Calculated properties

r2SCAN predicts that tetragonal Zr3Rh2Pd (space group P4/mmm) has a unscreened plasma energy of free electrons of 5.62 eV, a least unscreened plasma energy over polarisations of 4.36 eV, a lowest plasmon of 11.42 eV, a plasmonic quality −ε1/ε2 at 633 nm of 0.67, a sunlight absorbed by an opaque piece of 37 % and a daylight through a 10 nm film of 47 %.
r2SCAN predicts that tetragonal TiTa5W2 (space group I4/mmm) has a unscreened plasma energy of free electrons of 6.05 eV, a least unscreened plasma energy over polarisations of 4.99 eV, a lowest plasmon of 22.27 eV, a plasmonic quality −ε1/ε2 at 633 nm of 0.07, a sunlight absorbed by an opaque piece of 37 % and a daylight through a 10 nm film of 30 %.
r2SCAN predicts that cubic K5(CN2)3 (space group Im-3m) has a unscreened plasma energy of free electrons of 0.90 eV, a lowest plasmon of 0.77 eV, a width of clear window above plasmon of 4.83 eV, a sunlight absorbed by an opaque piece of 90 %, a daylight through a 10 nm film of 99 % and a mean interband ε2 from 800 to 2500 nm of 0.01.
r2SCAN predicts that hexagonal Y2Au3Zn6 (space group P-62m) has a unscreened plasma energy of free electrons of 4.69 eV, a least unscreened plasma energy over polarisations of 3.88 eV, a lowest plasmon of 12.22 eV, a plasmonic quality −ε1/ε2 at 633 nm of 1.1, a sunlight absorbed by an opaque piece of 27 % and a daylight through a 10 nm film of 28 %.